Simulation summary

Crystal	Symmetry	Functional	Energy of mixing from CdSO4 and CdSeO4 in the Pmn21 structure [meV/atom]
Cd2SeSO8	Pm	PBE	2.152